rVV10 run on C6H7FO3 (P1), at 1 GPa finished: effective mass of electrons = 2.23 mₑ
TASK run on CdZn6Se7 (R3m) finished: effective mass of electrons = 0.16 mₑ
PBEsol run on RbLiH₂Br₂Cl₂ (C2), -1.2% uniaxial strain along [010] finished: effective mass of electrons = 0.41 mₑ
PBEsol run on ordered In₀.₅Al₀.₅Te (I4̄2d) finished: effective mass of electrons = 0.32 mₑ
LDA run on Cs₂In₃I₂Br₃ (C2/m) finished: effective mass of electrons = 0.72 mₑ
rev-vdW-DF2 run on HgSnSeTe (P6₃mc) (remark: doubtful: the gap is so narrow that the bands may be inverted) finished: effective mass of electrons = 0.30 mₑ
r2SCAN+rVV10 run on CH8N4O4Te (P-1), +1% biaxial strain in the (100) plane finished: effective mass of electrons = 0.98 mₑ
r2SCAN+D3(BJ) run on C₁₄H₄S₁₂ (P1̄) finished: effective mass of electrons = 2.52 mₑ
TASK run on Cs₂PdCdBr₆ (I4/mmm) finished: effective mass of electrons = 1.33 mₑ
rVV10 run on C4H12Si (Pnma), at 8 GPa finished: effective mass of electrons = 0.61 mₑ
PBEsol run on In₄Hf₂SiO₁₂ (P1) finished: effective mass of electrons = 0.30 mₑ
PBEsol run on M-type LuTaO₄ (C2/c), -0.5% biaxial strain in the (001) plane finished: effective mass of electrons = 1.50 mₑ
r²SCAN run on HgZnSSe (P6₃mc) finished: effective mass of electrons = 0.07 mₑ
r2SCAN+D3(BJ) run on t-Se, +4.5% shear strain between [11-20] and [0001] (remark: doubtful: it relaxed to a cell whose proportions differ from the given one's by over 8%) finished: effective mass of electrons = 0.22 mₑ
WC run on orthorhombic tridymite (SiO2) (C2221) finished: effective mass of electrons = 1.19 mₑ [measured: SiO2 (amorphous): electron mass = 0.5 m_e (film, tunnelling effective mass, thermally grown thin oxide, Fowler-Nordheim tunnelling)]
HSEsol run on KN3 (R-3m) finished: effective mass of electrons = 1.02 mₑ
PBEsol run on delafossite AgInO2 (R-3m), -3% biaxial strain in the (11-20) plane, other dimensions held finished: effective mass of electrons = 0.35 mₑ
r²SCAN run on scheelite GdAsO₄, on the lattice of GdTaO4 finished: effective mass of electrons = 1.40 mₑ
r2SCAN+rVV10 run on Sc₂Si₄O₁₁ (P1̄) finished: effective mass of electrons = 1.40 mₑ
PBEsol run on BeMgO₂ (I4̄2d) finished: effective mass of electrons = 0.40 mₑ
PBEsol run on BeHgCdS₃ (Imm2) finished: effective mass of electrons = 0.14 mₑ
r2SCAN+rVV10 run on ScSiGeTaO₈ (I4̄m2), +1.6% biaxial strain in the (001) plane finished: effective mass of electrons = 2.27 mₑ
PBEsol run on Na₂Ta₂Se₃S (P3m1), +2% biaxial strain in the (0001) plane finished: effective mass of electrons = 0.52 mₑ
mBEEF run on ZrO2 (Pca21), +4.5% shear strain between [010] and [100] (remark: doubtful) finished: effective mass of electrons = 1.97 mₑ